non-crystalline In–Ga–Zn oxide with [In]:[Ga]:[Zn] = 1:1:4, O atom (neighbours Ga at 1.87 Å (which has 5 O), Zn at 2.02 Å (4 O), Ga at 2.10 Å (5 O), In at 2.25 Å (5 O)), melt-quench model no. 6, without defects, 1 eV smearing, energy calibration from the experimental ZnO peak position
functional: r2SCAN with half a core hole
remark: not checked against measurements; a learned potential made the glass
O K-edge XAS peak cross-section (1st of 2 peaks): 0.83 Mb
absolute height of the 2nd of 2 peaks in the oxygen K-edge absorption spectrum: 1.13 Mb

amorphous InGaO_x (In/Ga = 1/5), O atom (neighbours Ga at 1.90 Å (which has 4 O), Ga at 1.93 Å (4 O), Ga at 1.97 Å (4 O); 1.5 Å from the defect) at an O vacancy (charge +2; the missing O was bonded to 3 Ga; nearest metals Ga at 1.4 Å, Ga at 2.2 Å, Ga at 2.4 Å, Ga at 3.4 Å and Ga at 3.5 Å), spectrum broadened by 1 eV, photon energies calibrated using the experimental ZnO peak
functional: r2SCAN with a full core hole
remark: not checked against measurements; a learned potential made the glass; the structure isn't a minimum in HSE06; includes a lasting rearrangement of the glass
O K-edge XAS peak cross-section (1st of 3 peaks): 1.33 Mb
absolute height of the 2nd of 3 peaks in the oxygen K-edge absorption spectrum: 0.90 Mb
photoabsorption cross-section σ at the 3rd of 3 O K-edge peaks: 0.38 Mb

amorphous In-Zn oxide (In:Zn = 5:1), O atom (neighbours In at 2.05 Å (which has 4 O), In at 2.07 Å (5 O), In at 2.11 Å (5 O); 2.75 Å from the defect) at an O vacancy (charge 0; the missing O was bonded to 3 In; nearest metals In at 1.9 Å, In at 2.5 Å, In at 2.5 Å, In at 3.1 Å and In at 3.3 Å), 1 eV broadening, energy scale calibrated to ZnO's measured peak
functional: LAK with a full core hole on r2SCAN geometries
remark: not checked against measurements; a learned potential made the glass; it may ionize in a larger cell
O K-edge XAS peak cross-section (1st of 3 peaks): 0.77 Mb
absolute height of the 2nd of 3 peaks in the oxygen K-edge absorption spectrum: 0.89 Mb
photoabsorption cross-section σ at the 3rd of 3 O K-edge peaks: 0.56 Mb

amorphous InGaO_x (In/Ga = 1/2), O atom (neighbours Ga at 1.85 Å (which has 4 O), Ga at 1.89 Å (4 O), Ga at 2.05 Å (5 O); 2.8 Å from the defect) at an O vacancy (charge +2; the missing O was bonded to 1 In and 2 Ga; nearest metals In at 2.1 Å, Ga at 2.2 Å, Ga at 2.4 Å, Ga at 3.0 Å and Ga at 3.7 Å), spectrum broadened by 1 eV, photon energies calibrated using the experimental ZnO peak
functional: LAK with a full core hole on r2SCAN geometries
remark: not checked against measurements; a learned potential made the glass; includes a lasting rearrangement of the glass
O K-edge XAS peak cross-section (1st of 4 peaks): 1.05 Mb
absolute height of the 2nd of 4 peaks in the oxygen K-edge absorption spectrum: 0.58 Mb
photoabsorption cross-section σ at the 3rd of 4 O K-edge peaks: 0.53 Mb
oxygen K-edge X-ray absorption cross section at peak 4 of 4: 0.46 Mb

non-crystalline In–Ga–Zn oxide with [In]:[Ga]:[Zn] = 1:3:6, O atom (neighbours Ga at 1.94 Å (which has 5 O), Zn at 2.04 Å (4 O), Zn at 2.19 Å (4 O), Zn at 2.22 Å (5 O)), melt-quench model no. 5, without defects, 1 eV smearing, energy calibration from the experimental ZnO peak position
functional: LAK with a full core hole on r2SCAN geometries
remark: not checked against measurements; a learned potential made the glass
O K-edge XAS peak cross-section (1st of 3 peaks): 1.21 Mb
absolute height of the 2nd of 3 peaks in the oxygen K-edge absorption spectrum: 0.76 Mb
photoabsorption cross-section σ at the 3rd of 3 O K-edge peaks: 0.47 Mb

non-crystalline In–Ga–Zn oxide with [In]:[Ga]:[Zn] = 1:4:1, O atom (neighbours Ga at 1.84 Å (which has 4 O), In at 2.03 Å (5 O), Zn at 2.07 Å (5 O)), melt-quench model no. 1, without defects, 1 eV smearing, energy calibration from the experimental ZnO peak position
functional: r2SCAN with half a core hole
remark: not checked against measurements; a learned potential made the glass
O K-edge XAS peak cross-section (1st of 3 peaks): 0.88 Mb
absolute height of the 2nd of 3 peaks in the oxygen K-edge absorption spectrum: 0.97 Mb
photoabsorption cross-section σ at the 3rd of 3 O K-edge peaks: 0.92 Mb

amorphous In-Ga oxide (In:Ga = 2:1), O atom (neighbours In at 2.10 Å (which has 6 O), In at 2.19 Å (6 O), In at 2.34 Å (6 O), In at 2.38 Å (6 O)), defect-free, quenched sample 7, 1 eV broadening, energy scale calibrated to ZnO's measured peak
functional: LAK with a full core hole on r2SCAN geometries
remark: not checked against measurements; a learned potential made the glass
O K-edge XAS peak cross-section (1st of 3 peaks): 1.16 Mb
absolute height of the 2nd of 3 peaks in the oxygen K-edge absorption spectrum: 0.73 Mb
photoabsorption cross-section σ at the 3rd of 3 O K-edge peaks: 0.61 Mb

non-crystalline In–Ga–Zn oxide with [In]:[Ga]:[Zn] = 1:2:1, O atom (of a hydroxyl; neighbours Ga at 1.89 Å (which has 5 O), Ga at 2.05 Å (5 O); H at 1.001 Å; 1.0 Å from the defect) at interstitial H (charge +1; as a hydroxyl; nearest metals Ga at 2.4 Å, Ga at 2.4 Å, Zn at 2.6 Å, Zn at 2.7 Å and In at 2.8 Å), spectrum broadened by 1 eV, photon energies calibrated using the experimental ZnO peak
functional: r2SCAN with half a core hole
remark: not checked against measurements; a learned potential made the glass
O K-edge XAS peak cross-section (1st of 2 peaks): 0.85 Mb
absolute height of the 2nd of 2 peaks in the oxygen K-edge absorption spectrum: 1.71 Mb

amorphous InZnO_x (In/Zn = 2/1), O atom (neighbours Zn at 2.06 Å (which has 4 O), In at 2.12 Å (5 O), In at 2.16 Å (5 O), In at 2.52 Å (6 O); 1.9 Å from the defect) at an O vacancy (charge +2; the missing O was bonded to 3 In; nearest metals In at 1.9 Å, In at 2.2 Å, In at 2.5 Å, In at 3.0 Å and In at 3.2 Å), spectrum broadened by 1 eV, photon energies calibrated using the experimental ZnO peak
functional: r2SCAN with half a core hole
remark: not checked against measurements; a learned potential made the glass
O K-edge XAS peak cross-section (1st of 4 peaks): 0.85 Mb
absolute height of the 2nd of 4 peaks in the oxygen K-edge absorption spectrum: 1.03 Mb
photoabsorption cross-section σ at the 3rd of 4 O K-edge peaks: 0.50 Mb
oxygen K-edge X-ray absorption cross section at peak 4 of 4: 0.48 Mb

non-crystalline In–Ga–Zn oxide with [In]:[Ga]:[Zn] = 1:3:2, O atom (neighbours Ga at 1.81 Å (which has 4 O), Ga at 1.82 Å (4 O)), melt-quench model no. 5, without defects, 1 eV smearing, energy calibration from the experimental ZnO peak position
functional: LAK with a full core hole on r2SCAN geometries
remark: not checked against measurements; a learned potential made the glass
O K-edge XAS peak cross-section (1st of 3 peaks): 0.95 Mb
absolute height of the 2nd of 3 peaks in the oxygen K-edge absorption spectrum: 0.40 Mb
photoabsorption cross-section σ at the 3rd of 3 O K-edge peaks: 0.38 Mb

amorphous In-Ga oxide (In:Ga = 1:1), O atom (of a hydroxyl; neighbours In at 2.11 Å (which has 5 O), In at 2.12 Å (6 O); H at 0.973 Å; 0.97 Å from the defect) at interstitial H (charge +1; as a hydroxyl; nearest metals In at 2.7 Å, In at 2.7 Å, In at 2.8 Å, Ga at 3.0 Å and Ga at 3.4 Å), 1 eV broadening, energy scale calibrated to ZnO's measured peak
functional: LAK with a full core hole on r2SCAN geometries
remark: not checked against measurements; a learned potential made the glass
O K-edge XAS peak cross-section (1st of 3 peaks): 0.77 Mb
absolute height of the 2nd of 3 peaks in the oxygen K-edge absorption spectrum: 1.05 Mb
photoabsorption cross-section σ at the 3rd of 3 O K-edge peaks: 1.02 Mb

non-crystalline In–Ga–Zn oxide with [In]:[Ga]:[Zn] = 2:3:1, O atom (neighbours Ga at 1.96 Å (which has 4 O), Ga at 2.02 Å (5 O), In at 2.19 Å (6 O), In at 2.35 Å (6 O)), melt-quench model no. 3, without defects, 1 eV smearing, energy calibration from the experimental ZnO peak position
functional: r2SCAN with half a core hole
remark: not checked against measurements; a learned potential made the glass
O K-edge XAS peak cross-section (1st of 2 peaks): 1.22 Mb
absolute height of the 2nd of 2 peaks in the oxygen K-edge absorption spectrum: 1.00 Mb

non-crystalline In–Ga–Zn oxide with [In]:[Ga]:[Zn] = 3:1:2, O atom (neighbours Zn at 1.91 Å (which has 4 O), In at 2.04 Å (5 O), In at 2.11 Å (5 O)), melt-quench model no. 5, without defects, 1 eV smearing, energy calibration from the experimental ZnO peak position
functional: r2SCAN with half a core hole
remark: not checked against measurements; a learned potential made the glass
O K-edge XAS peak cross-section (1st of 3 peaks): 0.92 Mb
absolute height of the 2nd of 3 peaks in the oxygen K-edge absorption spectrum: 0.97 Mb
photoabsorption cross-section σ at the 3rd of 3 O K-edge peaks: 0.70 Mb

non-crystalline In–Ga–Zn oxide with [In]:[Ga]:[Zn] = 1:1:2, O atom (neighbours Ga at 1.86 Å (which has 4 O), Zn at 2.07 Å (4 O), Zn at 2.19 Å (4 O), In at 2.20 Å (5 O); 2.89 Å from the defect) at an O vacancy (charge 0; the missing O was bonded to 1 In, 1 Ga and 2 Zn; nearest metals Zn at 1.8 Å, In at 1.9 Å, Zn at 1.9 Å, Ga at 2.5 Å and Zn at 3.4 Å), spectrum broadened by 1 eV, photon energies calibrated using the experimental ZnO peak
functional: LAK with a full core hole on r2SCAN geometries
remark: not checked against measurements; a learned potential made the glass
O K-edge XAS peak cross-section (1st of 2 peaks): 1.28 Mb
absolute height of the 2nd of 2 peaks in the oxygen K-edge absorption spectrum: 1.02 Mb

amorphous InZnO_x (In/Zn = 1/3), O atom (neighbours Zn at 1.95 Å (which has 4 O), Zn at 1.97 Å (4 O), Zn at 2.08 Å (5 O), Zn at 2.12 Å (5 O)), quenched sample #7, defects: none, rearranged to lower energy, broadening: 1 eV, energy calibration: measured ZnO peak
functional: r2SCAN with half a core hole
remark: not checked against measurements; a learned potential made the glass
O K-edge XAS peak cross-section (1st of 2 peaks): 1.03 Mb
absolute height of the 2nd of 2 peaks in the oxygen K-edge absorption spectrum: 0.79 Mb

amorphous GaZnO_x (Ga/Zn = 2/1), O atom (neighbours Ga at 1.84 Å (which has 4 O), Ga at 1.86 Å (4 O), Ga at 1.89 Å (5 O)), melt-quench model no. 3, without defects, 1 eV smearing, energy calibration from the experimental ZnO peak position
functional: LAK with a full core hole on r2SCAN geometries
remark: not checked against measurements; a learned potential made the glass
maximum cross section σ_max of the sole O K-edge absorption peak: 1.21 Mb